Computed values

We ran scalar-relativistic CCSD(T) on an isolated pair of neutral Sc and Zn atoms (lowest electronic state found, spin-unrestricted) (remark: unlike r2SCAN's) and found that its N↑ − N↓ at 0.45 Å separation is 1, its N↑ − N↓ at 1.3 Å separation is 1, its N↑ − N↓ at 1.4 Å separation is 1, its N↑ − N↓ at 2.4 Å separation is 1 and its N↑ − N↓ at 2.6 Å separation is 1.

When an isolated pair of neutral Ni and Nb atoms (lowest electronic state found, spin-unrestricted) is calculated with scalar-relativistic r2SCAN, the N↑ − N↓ at 0.25 Å separation is 1, the N↑ − N↓ at 0.3 Å separation is 1, the N↑ − N↓ at 0.35 Å separation is 1, the N↑ − N↓ at 0.4 Å separation is 1, the N↑ − N↓ at 0.45 Å separation is 1 and the N↑ − N↓ at 0.5 Å separation is 1.

When a pair of neutral Be and Cu atoms in vacuum (spin-polarized (unrestricted), lowest state found) is calculated with scalar-relativistic r2SCAN, the N↑ − N↓ at 0.8 Å separation is 1, the N↑ − N↓ at 0.9 Å separation is 1, the N↑ − N↓ at 1 Å separation is 1, the N↑ − N↓ at 1.1 Å separation is 1, the N↑ − N↓ at 1.2 Å separation is 1 and the N↑ − N↓ at 1.3 Å separation is 1.

We ran scalar-relativistic r2SCAN on a pair of neutral Li and Cu atoms in vacuum (spin-polarized (unrestricted), lowest state found) and found that its N↑ − N↓ at 0.7 Å separation is 0.00, its N↑ − N↓ at 0.8 Å separation is 0.00, its N↑ − N↓ at 0.9 Å separation is 0.00, its N↑ − N↓ at 1 Å separation is 0.00, its N↑ − N↓ at 1.1 Å separation is 0.00 and its N↑ − N↓ at 1.2 Å separation is 0.00.

We ran scalar-relativistic r2SCAN on a pair of neutral Be and S atoms in vacuum (spin-polarized (unrestricted), lowest state found) and found that its N↑ − N↓ at 0.07 Å separation is 2, its N↑ − N↓ at 0.1 Å separation is 2, its N↑ − N↓ at 0.125 Å separation is 2, its N↑ − N↓ at 0.15 Å separation is 2, its N↑ − N↓ at 0.2 Å separation is 0.00 and its N↑ − N↓ at 0.25 Å separation is 0.00.

When a pair of neutral S and Hf atoms in vacuum (spin-polarized (unrestricted), lowest state found) is calculated with scalar-relativistic MP2 (remark: unlike r2SCAN's), the N↑ − N↓ at 0.9 Å separation is 0.00.

We ran scalar-relativistic Hartree-Fock on a pair of neutral Be and Bi atoms in vacuum (spin-polarized (unrestricted), lowest state found) (remark: unlike r2SCAN's) and found that its N↑ − N↓ at 1.8 Å separation is 3 and its N↑ − N↓ at 2 Å separation is 3.

When a pair of neutral Li and Fe atoms in vacuum (spin-polarized (unrestricted), lowest state found) is calculated with scalar-relativistic r2SCAN, the N↑ − N↓ at 0.3 Å separation is 1, the N↑ − N↓ at 0.35 Å separation is 1, the N↑ − N↓ at 0.4 Å separation is 1, the N↑ − N↓ at 0.45 Å separation is 1, the N↑ − N↓ at 0.5 Å separation is 1 and the N↑ − N↓ at 0.6 Å separation is 1.

When an isolated pair of neutral Sc and Xe atoms (lowest electronic state found, spin-unrestricted) is calculated with scalar-relativistic ωB97M-V (remark: unlike r2SCAN's), the N↑ − N↓ at 1 Å separation is 1 and the N↑ − N↓ at 1.2 Å separation is 3.

We ran scalar-relativistic ωB97M-V on an isolated pair of neutral F and Mn atoms (lowest electronic state found, spin-unrestricted) (remark: unlike r2SCAN's) and found that its N↑ − N↓ at 0.4 Å separation is 2, its N↑ − N↓ at 0.6 Å separation is 0.00, its N↑ − N↓ at 0.7 Å separation is 0.00, its N↑ − N↓ at 1 Å separation is 0.00 and its N↑ − N↓ at 1.5 Å separation is 4.

When a pair of neutral Mn and Cd atoms in vacuum (spin-polarized (unrestricted), lowest state found) is calculated with scalar-relativistic Hartree-Fock (remark: unlike r2SCAN's), the N↑ − N↓ at 1.2 Å separation is 5, the N↑ − N↓ at 1.3 Å separation is 7, the N↑ − N↓ at 1.4 Å separation is 7, the N↑ − N↓ at 1.5 Å separation is 7, the N↑ − N↓ at 1.6 Å separation is 7 and the N↑ − N↓ at 1.8 Å separation is 7.

When a pair of neutral Fe and Hf atoms in vacuum (spin-polarized (unrestricted), lowest state found) is calculated with scalar-relativistic r2SCAN, the N↑ − N↓ at 0.9 Å separation is 0.00, the N↑ − N↓ at 1 Å separation is 0.00, the N↑ − N↓ at 1.4 Å separation is 0.00, the N↑ − N↓ at 1.5 Å separation is 0.00, the N↑ − N↓ at 1.6 Å separation is 0.00 and the N↑ − N↓ at 1.8 Å separation is 0.00.

When an isolated neutral Sr–Sr atom pair (spin-polarized (unrestricted), lowest state found) is calculated with scalar-relativistic MP2 (remark: unlike r2SCAN's), the N↑ − N↓ at 3 Å separation is 2.

We ran scalar-relativistic Hartree-Fock on a pair of neutral Ca and Ni atoms in vacuum (spin-polarized (unrestricted), lowest state found) (remark: unlike r2SCAN's) and found that its N↑ − N↓ at 0.6 Å separation is 2, its N↑ − N↓ at 1.8 Å separation is 2 and its N↑ − N↓ at 2 Å separation is 2.

When a pair of neutral Be and Ba atoms in vacuum (spin-polarized (unrestricted), lowest state found) is calculated with scalar-relativistic ωB97M-V (remark: unlike r2SCAN's), the N↑ − N↓ at 0.2 Å separation is 2.

We ran scalar-relativistic CCSD(T) on an isolated pair of neutral V and Ga atoms (lowest electronic state found, spin-unrestricted) (remark: unlike r2SCAN's) and found that its N↑ − N↓ at 1.6 Å separation is 2.

When a pair of neutral Zr and Rh atoms in vacuum (spin-polarized (unrestricted), lowest state found) is calculated with scalar-relativistic CCSD(T) (remark: unlike r2SCAN's), the N↑ − N↓ at 0.45 Å separation is 1 and the N↑ − N↓ at 0.5 Å separation is 1.

We ran scalar-relativistic r2SCAN on an isolated pair of neutral Ga and Re atoms (lowest electronic state found, spin-unrestricted) (remark: spin-contaminated, so the true ground state's may differ) and found that its N↑ − N↓ at 2.2 Å separation is 4.

We ran scalar-relativistic Hartree-Fock on a pair of neutral Ta and Au atoms in vacuum (spin-polarized (unrestricted), lowest state found) (remark: unlike r2SCAN's) and found that its N↑ − N↓ at 0.7 Å separation is 4.

When a pair of neutral Li and Pb atoms in vacuum (spin-polarized (unrestricted), lowest state found) is calculated with scalar-relativistic r2SCAN, the N↑ − N↓ at 0.9 Å separation is 1, the N↑ − N↓ at 1 Å separation is 1, the N↑ − N↓ at 1.1 Å separation is 1, the N↑ − N↓ at 1.2 Å separation is 1, the N↑ − N↓ at 1.3 Å separation is 1 and the N↑ − N↓ at 1.4 Å separation is 1.

When an isolated pair of neutral P and Tl atoms (lowest electronic state found, spin-unrestricted) is calculated with scalar-relativistic Hartree-Fock (remark: unlike r2SCAN's), the N↑ − N↓ at 0.25 Å separation is 0.00, the N↑ − N↓ at 0.4 Å separation is 0.00, the N↑ − N↓ at 0.6 Å separation is 2 and the N↑ − N↓ at 1.8 Å separation is 2.

We ran scalar-relativistic CCSD(T) on a pair of neutral Cl and Hf atoms in vacuum (spin-polarized (unrestricted), lowest state found) (remark: unlike r2SCAN's) and found that its N↑ − N↓ at 1.2 Å separation is 1.

We ran scalar-relativistic r2SCAN on a pair of neutral Li and Pd atoms in vacuum (spin-polarized (unrestricted), lowest state found) and found that its N↑ − N↓ at 1.4 Å separation is 1, its N↑ − N↓ at 1.5 Å separation is 1, its N↑ − N↓ at 1.6 Å separation is 1 and its N↑ − N↓ at 1.8 Å separation is 1.

We ran scalar-relativistic r2SCAN on a pair of neutral Br and Hg atoms in vacuum (spin-polarized (unrestricted), lowest state found) and found that its N↑ − N↓ at 1.4 Å separation is 1, its N↑ − N↓ at 1.5 Å separation is 1, its N↑ − N↓ at 1.6 Å separation is 1, its N↑ − N↓ at 1.8 Å separation is 1, its N↑ − N↓ at 2 Å separation is 1 and its N↑ − N↓ at 2.2 Å separation is 1.

When a pair of neutral Rb and Rh atoms in vacuum (spin-polarized (unrestricted), lowest state found) is calculated with scalar-relativistic Hartree-Fock (remark: unlike r2SCAN's), the N↑ − N↓ at 0.4 Å separation is 2, the N↑ − N↓ at 0.6 Å separation is 2, the N↑ − N↓ at 0.7 Å separation is 2, the N↑ − N↓ at 2 Å separation is 2 and the N↑ − N↓ at 2.2 Å separation is 2.

When a pair of neutral C and Rh atoms in vacuum (spin-polarized (unrestricted), lowest state found) is calculated with scalar-relativistic r2SCAN, the N↑ − N↓ at 0.45 Å separation is 1, the N↑ − N↓ at 0.5 Å separation is 1, the N↑ − N↓ at 0.6 Å separation is 1, the N↑ − N↓ at 0.7 Å separation is 1, the N↑ − N↓ at 0.8 Å separation is 1 and the N↑ − N↓ at 0.9 Å separation is 1.

When a pair of neutral Li and Ge atoms in vacuum (spin-polarized (unrestricted), lowest state found) is calculated with scalar-relativistic r2SCAN, the N↑ − N↓ at 0.3 Å separation is 1, the N↑ − N↓ at 0.35 Å separation is 1, the N↑ − N↓ at 0.4 Å separation is 1, the N↑ − N↓ at 0.45 Å separation is 1, the N↑ − N↓ at 0.5 Å separation is 1 and the N↑ − N↓ at 0.6 Å separation is 1.

We ran scalar-relativistic r2SCAN on a pair of neutral B and Ga atoms in vacuum (spin-polarized (unrestricted), lowest state found) and found that its N↑ − N↓ at 0.35 Å separation is 0.00, its N↑ − N↓ at 0.4 Å separation is 0.00, its N↑ − N↓ at 0.45 Å separation is 0.00, its N↑ − N↓ at 0.5 Å separation is 0.00, its N↑ − N↓ at 0.6 Å separation is 2 and its N↑ − N↓ at 0.7 Å separation is 2.

When a pair of neutral Cd and Re atoms in vacuum (spin-polarized (unrestricted), lowest state found) is calculated with scalar-relativistic PBE0 (remark: unlike r2SCAN's), the N↑ − N↓ at 0.7 Å separation is 1.

When a pair of neutral Sr and Cd atoms in vacuum (spin-polarized (unrestricted), lowest state found) is calculated with scalar-relativistic r2SCAN (remark: spin-contaminated, so the true ground state's may differ), the N↑ − N↓ at 0.4 Å separation is 0.00.

When an isolated pair of neutral Ar and Zr atoms (lowest electronic state found, spin-unrestricted) is calculated with scalar-relativistic Hartree-Fock (remark: unlike r2SCAN's), the N↑ − N↓ at 1.2 Å separation is 4, the N↑ − N↓ at 1.3 Å separation is 2, the N↑ − N↓ at 1.4 Å separation is 2 and the N↑ − N↓ at 1.5 Å separation is 2.

When a pair of neutral Br and Sr atoms in vacuum (spin-polarized (unrestricted), lowest state found) is calculated with scalar-relativistic LDA (remark: unlike r2SCAN's), the N↑ − N↓ at 1.3 Å separation is 1.